Formula & Symmetry & Case & Method & Calculated band-gap energy [eV] \\
\hline
orthorhombic Nb$_2$W$_2$CN$_2$ & Imm2 & - & HSE06 & 0.00 \\
Pd7AgCuSn3 & Imm2 & on the lattice of Ni7AgCuSn3 & r2SCAN & 0.00 \\